{"formula": "fluorinated α-Al2O3(0001), with 15.3 F per nm²", "case": "ligand transfer F* + AlCl3 → Cl* + AlFCl2, which hands Cl to a top Al atom (originally bonded to 3 O and 3 F), 1.37 nm² cell", "xc": "HSE06-D3(BJ)//r2SCAN+rVV10", "remark": "r2SCAN+rVV10 missed its lab check on barriers; a surface atom is also pulled from its site", "activation barrier (from the adsorbed state) [eV]": 1.66, "transition-state energy (relative to the separated reactants) [eV]": 1.13, "reverse barrier (from the adsorbed products) [eV]": 0.36}
{"formula": "the gas-phase reaction SbH2(NHtBu) → SbH + tBuNH2", "xc": "r2SCAN-D4//PBE0-D3(BJ)", "remark": "not checked against measurements; the products need a change of spin", "activation enthalpy at 298 K (one step) [kJ/mol]": 159.7}